Simulation summary

According to r2SCAN+rVV10, a neutral Si atom on C's site in clean 2×1-reconstructed diamond(001) (1.01 nm² cell) (remark: includes a rearrangement of the surface; its electronic state is in doubt) has a top-layer Si Bader charge of 1.65 e and a Bader charge of the Si atom (in the third atomic layer (under a dimer row)) of 3.05 e.